First-principles data

DFT-r2SCAN predicts that Ga$_4$B$_3$As$_7$ [R3m, No. 160] has an energy of formation of -0.1 eV per atom. HISS gives Sn$_3$TaC [Pm-3m, No. 221] (remark: without LO-TO splitting) a top optical phonon of 401 cm⁻¹. DFT-HSE06 gives lithium gallium ditelluride [R-3m, No. 166] an energy of formation of -0.5 eV per atom. DFT-PBEsol gives L12 Fe$_3$Ga [Pm-3m, No. 221] a net moment of 1.7 μB per atom. DFT-PBEsol gives InAlN$_2$ [R-3m, No. 166] ((11-20)-plane biaxial strain: +1.6%) an energy relative to the unstrained cell of 7.194 meV/atom and a mean in-plane stress, positive in tension of 7.042 GPa. MS0 predicts that alpha-bismuth sesquioxide [P2$_1$/c, No. 14] ((001)-plane biaxial strain: +1.6%) has a calculated smallest direct gap of 2.724 eV. Measurements on unstrained Bi2O3 (β, tetragonal, P-421c) find a band gap of 2.58 eV. HSE12 gives ZrPtS2Se2 [P-3m1] a calculated band gap of 1.0 eV. rVV10 predicts that Pd$_2$PtTeS$_4$Se [P1, No. 1] has an energy of formation of -0.3 eV per atom. vdW-DF-cx gives Hf2V3Ni [R-3m] an energy of formation of -0.2 eV per atom. SevenNet-l3i5 (machine-learned potential) gives Ca$_2$PtAuN [P4/mmm, No. 123] (remark: without LO-TO splitting) a top optical phonon of 802 cm⁻¹. AM05 predicts that BaCa$_3$Se$_4$ [P4/mmm, No. 123] has a calculated smallest direct gap of 2.100 eV. DFT-r2SCAN predicts that FrMgI$_3$ [P6$_3$/mmc, No. 194] has a mean electron mass of 0.48 electron masses.